DFT results

## cubic RuAl (ruthenium aluminide) in Pm-3m, diffusion of interstitial P, P2 atmosphere at 1 bar, treated as a dilute solid solution with no compound precipitation
r2SCAN + harmonic transition-state theory results
remark: not checked against measurements
log10 P (permeability in atoms/m/s, T = 100 °C): -12.5
log10 P (permeability in atoms/m/s, T = 400 °C): 0.8
log10 P (permeability in atoms/m/s, T = 800 °C): 7.1

## cubic Rh (rhodium) in Fm-3m, diffusion of interstitial I, path through substitutional I formed by Rh kick-out, 1 bar I2 atmosphere, ideal dilute behaviour assumed, compound formation excluded
r2SCAN+rVV10 + harmonic transition-state theory on rescaled r2SCAN geometries and vibrations results
remark: not checked against measurements; the small cell strains the interstitial, raising its energy; the small cell strains the saddle, raising its energy; one saddle of the network is mostly a move of host atoms, with an assumed prefactor; the barrier differs much at the rougher settings that chose the path
log10 P (permeability in atoms/m/s, T = 100 °C): -108.1
log10 P (permeability in atoms/m/s, T = 400 °C): -51.9
log10 P (permeability in atoms/m/s, T = 800 °C): -25.8

## TiAlN2 in I41/amd, H migration by the interstitial mechanism, no tunneling, in the fastest direction, within the (001) plane, under 1 bar of H2, as if the solution stayed dilute and no compound formed
r2SCAN+rVV10 + harmonic transition-state theory on rescaled r2SCAN geometries and vibrations results
remark: not checked against measurements
log10 P (permeability in atoms/m/s, T = 100 °C): -20.3
log10 P (permeability in atoms/m/s, T = 400 °C): -2.8
log10 P (permeability in atoms/m/s, T = 800 °C): 5.3

## cubic Al3Sc (scandium trialuminide) in Pm-3m, diffusion of interstitial F, p(HF) = p(H2) = 1 bar, assuming a dilute solution and no compound formation
RPBE + harmonic transition-state theory on rescaled r2SCAN geometries and vibrations results
remark: not checked against measurements
log10 P (permeability in atoms/m/s, T = 100 °C): -2.5
log10 P (permeability in atoms/m/s, T = 400 °C): 6.8
log10 P (permeability in atoms/m/s, T = 800 °C): 11.1

## cubic Mo3Si (trimolybdenum silicide) in Pm-3n, diffusion of interstitial O, O2 atmosphere at 1 bar, treated as a dilute solid solution with no compound precipitation
r2SCAN+rVV10 + harmonic transition-state theory on rescaled r2SCAN geometries and vibrations results
remark: not checked against measurements
log10 P (permeability in atoms/m/s, T = 100 °C): -1.1
log10 P (permeability in atoms/m/s, T = 400 °C): 7.3
log10 P (permeability in atoms/m/s, T = 800 °C): 11.3

## cubic NiAl (nickel monoaluminide) in Pm-3m, diffusion of interstitial Ar, in a 1 bar argon atmosphere, treated as a dilute solid solution with no compound phases
RPBE + harmonic transition-state theory on rescaled r2SCAN geometries and vibrations results
remark: not checked against measurements; the small cell strains the interstitial, raising its energy; the small cell strains the saddle, raising its energy
log10 P (permeability in atoms/m/s, T = 100 °C): -139.1
log10 P (permeability in atoms/m/s, T = 400 °C): -70.2
log10 P (permeability in atoms/m/s, T = 800 °C): -38.3

## IrAl in Pm-3m, F migration by the interstitial mechanism, under 1 bar of F2, as if the solution stayed dilute and no compound formed
RPBE + harmonic transition-state theory on rescaled r2SCAN geometries and vibrations results
remark: not checked against measurements; the real crystal is probably full of vacancies, unlike this ideal one
log10 P (permeability in atoms/m/s, T = 100 °C): -15.4
log10 P (permeability in atoms/m/s, T = 400 °C): -0.5
log10 P (permeability in atoms/m/s, T = 800 °C): 6.5

## TaC in Fm-3m, Cl migration by the interstitial mechanism, at rest Cl takes a site of C and pushes that atom out, under 1 bar of Cl2, as if the solution stayed dilute and no compound formed
r2SCAN+rVV10 + harmonic transition-state theory on rescaled r2SCAN geometries and vibrations results
remark: not checked against measurements; the small cell strains the interstitial, raising its energy; the small cell strains the saddle, raising its energy; a lower path may have been missed
log10 P (permeability in atoms/m/s, T = 100 °C): -140.2
log10 P (permeability in atoms/m/s, T = 400 °C): -69.9
log10 P (permeability in atoms/m/s, T = 800 °C): -37.3